{"compound": "clean Ru(0001) vs. SiOCH modelled as methylated a-SiO₂ with 2.8 Si-CH₃/nm² and 1.4 OH/nm²", "system": "initial uptake of tricarbonyl(trimethylenemethane)ruthenium after the inhibitor butylphosphonic acid (100 Pa; a layer with a one-molecule gap in each cell wherever it stays, which leaves SiOCH with none), precursor supplied at 10 Pa", "method": "transition-state theory on optB88-vdW//r²SCAN+rVV10 (no better than guessing on published processes)", "remark": "r2SCAN+rVV10 missed its lab check on sticking probabilities; first steps on ideal surfaces, not a film's selectivity; one patch of a glass that a learned potential made; the limits are for a further step that takes 1 s or no time; the slab may have a lower form; this approach missed its lab check on selectivity; uptake on Ru(0001) is rough; uptake on SiOCH may be too low", "lower limit of log_10[R_uptake(Ru(0001))/R_uptake(SiOCH)] at 250 °C": -14.0, "upper end of the range of log10(rate on Ru(0001) / rate on SiOCH) for uptake at 250 °C": -12.3}